Computed values

[r²SCAN] CoNi2Ga6 [P-3m1]: unit-cell parameter a = 3.992 Å, length of lattice vector c = 9.639 Å